Computed values

| formula | space group | system | functional | remark | E_surf [J/m2] |
|---|---|---|---|---|---|
| Pd2AuZn(110) surface | Fm-3m, cubic | 11.0 Å film | WC | doubtful: it includes the strain energy of another functional's geometry | 1.55 |